Calculated properties

1. AuCu I, -2.4% uniaxial strain along [001]: DFT-LDA lowest zone-center optical phonon frequency (negative if imaginary) 159.7 cm-1
2. KLi6PO6 (space group R-3m): DFT (PBEsol) Debye temperature derived from elastic moduli 784.7 K